r2SCAN+SOC gives a neutral Zn vacancy in PtAgCuZn in Pmm2 (32-atom cell) a density of states N(E) averaged over approximately E_F ± 0.4 eV of 0.339 states/eV per atom.
LDA predicts that the neutral nitrogen self-interstitial in HfZr2N3 in P-3m1 (supercell size: 24 atoms) has a density of states N(E) averaged over approximately E_F ± 0.4 eV of 0.253 states/eV per atom.
WC gives lanthanum-site hafnium in LiLaSnP2 in Pmmm (Hf doping level: 16.7%) a density of states N(E) averaged over approximately E_F ± 0.4 eV of 0.322 states/eV per atom.
PBE+D3(BJ) gives ZnCuAl4O8 in F-43m (remark: doubtful) a density of states N(E) averaged over approximately E_F ± 0.4 eV of 0.235 states/eV per atom and an electron spin polarization in an energy window around E_F of -78.73 %.